First-principles data

r²SCAN+rVV10 predicts that scandium-doped Hf₀.₅Zr₀.₅O₂ in the polar Pca2_1 phase, Sc on 6.25% of cation sites with compensating V_O on 1.56% of O sites ((111) layer biaxially strained by +1%, one Hf₁₅Zr₁₅Sc₂O₆₃ quasirandom cell, no configurational averaging) has an effective coordination number of Sc of 6.1, a mean bond length of Sc of 2.141 Å, an effective coordination number of Hf of 6.7, a mean bond length of Hf of 2.135 Å, an effective coordination number of Zr of 6.6 and a mean bond length of Zr of 2.147 Å.
r²SCAN+rVV10 gives LaScO₃ perovskite (biaxially strained (001) film, ε = +3%, space group P21/m) (remark: not checked against measurements) an effective coordination number of Sc of 5.9, a largest displacement of Sc from its ideal site of 0.00 Å and a largest displacement of O from its ideal site of 0.61 Å.
r²SCAN+rVV10 gives rutile TiO₂ with 1 Ti replaced by Sc and 1 O by F in a supercell of 16 formula units (most stable of the configurations tested, unstressed, monoclinic Cm) (remark: not checked against measurements) an effective coordination number of Sc of 6, a largest displacement of Sc from its ideal site of 0.08 Å, a largest displacement of O from its ideal site of 0.14 Å and a largest displacement of F from its ideal site of 0.08 Å.
r²SCAN+rVV10 gives tetragonal (P42/nmc) HfO2 with Sc on 12.5% of the cation sites and compensating vacancies on 3.12% of the O sites (clamped to the polar phase's (111) plane at 0% biaxial strain, in its own lowest orientation, one quasi-random Hf28Sc4O62 cell) (remark: the tetragonal cell is distorted, and is tetragonal only on average) an effective coordination number of Sc of 5.7, a mean bond length of Sc of 2.123 Å, an effective coordination number of Hf of 6.7, a mean bond length of Hf of 2.138 Å, an effective coordination number of O of 3.4 and a mean bond length of O of 2.139 Å.
r²SCAN+rVV10 predicts that antipolar orthorhombic (Pbca) HfO₂ doped with 12.5 cat.% Sc, charge-compensated by oxygen vacancies on 3.12% of the O sites (fully relaxed Hf₂₈Sc₄O₆₂ supercell, one special quasi-random structure) has an effective coordination number of Sc of 6.3, a mean bond length of Sc of 2.139 Å, an effective coordination number of Hf of 6.6, a mean bond length of Hf of 2.121 Å, an effective coordination number of O of 3.4 and a mean bond length of O of 2.123 Å.
r²SCAN+rVV10 predicts that antipolar orthorhombic (Pbca) ZrO₂ doped with 6.25 cat.% Sc, charge-compensated by oxygen vacancies on 1.56% of the O sites (fully relaxed Zr₃₀Sc₂O₆₃ supercell, one special quasi-random structure) has an effective coordination number of Sc of 6.3, a mean bond length of Sc of 2.143 Å, an effective coordination number of Zr of 6.8, a mean bond length of Zr of 2.146 Å, an effective coordination number of O of 3.4 and a mean bond length of O of 2.144 Å.
r²SCAN+rVV10 predicts that ZrO₂ in the centrosymmetric orthorhombic Pbcn structure with scandium substituting for 6.25% of the cations and fluorine for 3.12% of the anions (fully relaxed Zr₃₀Sc₂O₆₂F₂ supercell, one special quasi-random structure) has an effective coordination number of Sc of 5.9, a mean bond length of Sc of 2.095 Å, an effective coordination number of Zr of 5.7, a mean bond length of Zr of 2.093 Å, an effective coordination number of O of 2.9 and a mean bond length of O of 2.092 Å.
r²SCAN+rVV10 predicts that wurtzite AlN with 41.7% Sc on the cation sublattice, the Sc atoms filling neighboring basal planes in turn (unstrained Al₂₈Sc₂₀N₄₈ supercell) has an effective coordination number of Sc of 3.9, a mean bond length of Sc of 2.046 Å, an effective coordination number of Al of 4.0, a mean bond length of Al of 1.930 Å, an effective coordination number of N of 3.9 and a mean bond length of N of 1.971 Å.
r²SCAN+rVV10 predicts that polar orthorhombic ZrO₂ (space group Pca2_1) with 3.12% of the cations replaced by Sc and 3.12% by V (fully relaxed Zr₃₀ScVO₆₄ supercell, one special quasi-random structure) has an effective coordination number of Sc of 6.6, a mean bond length of Sc of 2.158 Å, an effective coordination number of Zr of 6.6, a mean bond length of Zr of 2.140 Å, an effective coordination number of V of 4.8 and a mean bond length of V of 1.846 Å.
r²SCAN+rVV10 gives (Sc + Sb)-doped rutile TiO₂ (8-f.u. cell, Ti sites substituted with 4 Sc and 4 Sb) (lowest arrangement found, stress-free, space group Cmmm) (remark: not checked against measurements) an effective coordination number of Sc of 5.9, a largest displacement of Sc from its ideal site of 0.00 Å and a largest displacement of O from its ideal site of 0.06 Å.
r²SCAN+rVV10 gives the tetragonal (P42/nmc) phase of ZrO₂ doped with Sc on 6.25% of cation sites, with 1.56% of the O sites vacant for charge compensation (lattice-matched to the polar phase's (001) plane under -2% biaxial strain, own minimum-energy orientation, cation disorder from a single Zr₃₀Sc₂O₆₃ SQS) an effective coordination number of Sc of 6.3, a mean bond length of Sc of 2.136 Å, an effective coordination number of Zr of 6.9, a mean bond length of Zr of 2.150 Å, an effective coordination number of O of 3.5 and a mean bond length of O of 2.150 Å.
r²SCAN+rVV10 predicts that (Sc + W)-doped rutile TiO₂ (8-f.u. cell, Ti sites substituted with 2 Sc and 1 W) (stress-free Imm2 phase, lowest-energy configuration sampled) (remark: not checked against measurements) has an effective coordination number of Sc of 5.9, a largest displacement of Sc from its ideal site of 0.09 Å, a mean bond length of W of 1.898 Å, a shortest bond of W of 1.822 Å, an effective coordination number of W of 5.6 and a largest displacement of W from its ideal site of 0.13 Å.
r²SCAN+rVV10 gives scandium-doped bulk AlN in the graphite-like hexagonal phase (sheets held planar, 33.3% doping on a cation basis, dopants filling neighboring sheets one by one) (unstrained Al₃₂Sc₁₆N₄₈ supercell) an effective coordination number of Sc of 4.6, a mean bond length of Sc of 2.070 Å, an effective coordination number of Al of 4.8, a mean bond length of Al of 2.002 Å, an effective coordination number of N of 4.7 and a mean bond length of N of 2.022 Å.
r²SCAN+rVV10 gives GaN (wurtzite), Sc content 50% of all cation sites, Sc in alternate (0001) layers only (unstrained Ga₂₄Sc₂₄N₄₈ supercell) an effective coordination number of Sc of 3.9, a mean bond length of Sc of 2.056 Å, an effective coordination number of Ga of 4.0, a mean bond length of Ga of 1.992 Å, an effective coordination number of N of 3.9 and a mean bond length of N of 2.022 Å.
r²SCAN+rVV10 gives antipolar orthorhombic Pbca HfO₂ with cation fractions of 6.25% scandium and 6.25% tantalum (fully relaxed Hf₂₈Sc₂Ta₂O₆₄ supercell, one special quasi-random structure) an effective coordination number of Sc of 6.8, a mean bond length of Sc of 2.161 Å, an effective coordination number of Hf of 6.8, a mean bond length of Hf of 2.132 Å, an effective coordination number of Ta of 6.8 and a mean bond length of Ta of 2.051 Å.